{"compound": "low-density a-InGaZnO4 (ρ = 5.24 g/cm³)", "system": "O atom (of a hydroxyl; neighbours Ga at 1.88 Å (which has 4 O), Zn at 1.93 Å (4 O); H at 1.005 Å; 1.0 Å from the defect) at interstitial H (charge +1; as a hydroxyl; nearest metals Ga at 2.5 Å, Zn at 2.5 Å, Zn at 2.9 Å, In at 3.1 Å and In at 3.4 Å)", "method": "r2SCAN with a full core hole", "remark": "such values missed their lab check; a learned potential made the glass", "shift of the onset of the O K-edge absorption (relative to the same atom without the defect) [eV]": 1.84, "shift of the centroid of the O K-edge absorption (relative to the same atom without the defect) [eV]": 0.94}